First-principles data

Formula & Theory & Remark & Result \\
\hline
non-crystalline S28Ge27Se25Sb20 & r²SCAN+rVV10 & a learned potential made the glass & density 4.377 g/cm^3; Young's modulus E 24.5 GPa; average coordination number 2.76; bond length averaged over all bonds 2.465 angstrom; energy of formation -0.162 eV/atom \\
amorphous Zr50Hf25Y25 oxide & r²SCAN+rVV10 & a learned potential made the glass & density 6.461 g/cm^3; Young's modulus E 135 GPa; average cation coordination 6.57; bond length averaged over all bonds 2.177 angstrom; energy of formation -3.74 eV/atom \\
non-crystalline SiO2-Li2O-GeO2 (molar ratio 61.4:20.5:18.1) & r²SCAN with HSE06's shift & a learned potential made the glass & theoretical Tauc optical gap 5.56 eV; refractive index n at λ = 633 nm 1.568 \\
non-crystalline In2O3-MgO-SnO2 (molar ratio 46:38:16.1) & r²SCAN+rVV10 & a learned potential made the glass & density 6.065 g/cm^3; Young's modulus E 115 GPa; average cation coordination 5.44; bond length averaged over all bonds 2.116 angstrom; energy of formation -2.02 eV/atom \\
amorphous Al57Si43 oxynitride with 49% N & r²SCAN+rVV10 & a learned potential made the glass & density 3.039 g/cm^3; Young's modulus E 191 GPa; average cation coordination 4.18; bond length averaged over all bonds 1.790 angstrom; energy of formation -2.12 eV/atom \\
non-crystalline ZrO2-La2O3-Al2O3 (molar ratio 72.6:20.4:7) & r²SCAN+rVV10 & a learned potential made the glass & density 5.594 g/cm^3; Young's modulus E 116 GPa; average cation coordination 6.42; bond length averaged over all bonds 2.241 angstrom; energy of formation -3.67 eV/atom \\
non-crystalline La0.6Hf0.23Sc0.17O0.65N0.65 & r²SCAN with HSE06's shift & a learned potential made the glass & theoretical Tauc optical gap 2.91 eV; refractive index n at λ = 633 nm 2.426 \\
non-crystalline TiO2-Nb2O5-HfO2 (molar ratio 68.3:22:9.8) & r2SCAN & a learned potential made the glass & static dielectric constant ε0 25.3 \\
non-crystalline Ge47Se30Te23 & r²SCAN with HSE06's shift & a learned potential made the glass & refractive index n at λ = 1550 nm 4.056 \\
amorphous Fe63B27Co5Nb5 & r2SCAN & a learned potential made the glass & density 7.348 g/cm^3; average coordination number 12.0; bond length averaged over all bonds 2.451 angstrom; energy of formation -0.0152 eV/atom \\
amorphous Sb28Ag20Se52 & r²SCAN with HSE06's shift & a learned potential made the glass & refractive index n at λ = 1550 nm 3.522 \\
non-crystalline Al2O3-Y2O3-HfO2 (molar ratio 33.6:26.4:40) & r2SCAN & a learned potential made the glass & static dielectric constant ε0 14.6 \\